Simulation summary

compound & symmetry & case & method & remark & result \\
\hline
W2MoO9 & P-3m1 & - & PBE & doubtful: the gap is so narrow that the bands may be inverted & reciprocal of the direction-averaged inverse hole effective mass 1.685 m_0 \\
HZO & R-3m & - & PBEsol & - & lattice parameter a 3.564 Å; unit-cell parameter c 34.93 Å; D_calc 8.652 g cm⁻³; mean nearest-neighbour (NN) spacing 2.175 Å; shortest distance between zirconium and a neighbouring atom 2.186 Å \\
W2S3Se & P-3m1 & (0001) biaxial strain, ε = +2.4% & GFN1-xTB (tight binding) & - & lowest optical-branch frequency at the BZ center (negative for an imaginary mode) 15.61 cm⁻¹ \\
WMo3S3Te5 & Pm & under biaxial strain of +1.6% in the (001) plane, other dimensions fixed & r²SCAN & - & reciprocal of the direction-averaged inverse hole effective mass 1.373 m_0 \\